Simulation summary

- SnSi<sub>2</sub>C<sub>3</sub> [#36]: GGA-PBEsol formation energy 0.09 eV per atom
- AuIn<sub>4</sub> [#68]: r2SCAN meta-GGA formation energy -0.16 eV per atom